Cu12Ni5La2 in R-3m by r²SCAN, from the optical spectrum => ħω_p (Drude) 3.08 eV
Ca2ZnSi3 in Fmmm, (110) surface by r2SCAN => surface energy 0.91 J m⁻²
MgPt3O6 in Cmmm by Slack's formula on r²SCAN's elastic constants => lattice thermal conductivity estimated with the Slack equation at 300 K 5.6 W m⁻¹ K⁻¹
stibnite (antimony trisulfide) by DD-RSH-CAM with spin-orbit coupling => theoretical lowest direct band-to-band transition energy minus band gap in DD-RSH-CAM 0.09 eV
FeNdGe2 in P21/m, (001) surface plane, spin polarisation off by LDA => work function φ 4.53 eV
cesium lead iodide (CsPbI3) in Pnma by DD-RSH-CAM with spin-orbit coupling => theoretical lowest direct band-to-band transition energy minus band gap in DD-RSH-CAM 0.05 eV
Sc6ZnS4 in Cmcm by phonons alone in r²SCAN, at 300 K => electron mean free path λ at 300 K (r2SCAN, with any SOC correction) 3.2 nm, electron-phonon resistivity ρe-ph at T = 300 K 78.95 μΩ-cm
calcite-type aluminum orthoborate, (10-14) surface plane by r2SCAN => valence band maximum below the vacuum level 7.83 eV
Co4Ni3 in R-3m, (10-14) surface by r²SCAN+rVV10 => work function φ 4.91 eV
HfSe2S in P-1 by rev-vdW-DF2 => magnetization M 0.00 μB/atom
CaBe2Ge2-type Ni2SmAs2 by r2SCAN => V/N 16.2 Å³/atom
Nb7B4C4 in Immm by r2SCAN => bulk resistivity at room temperature 27.9 μΩ-cm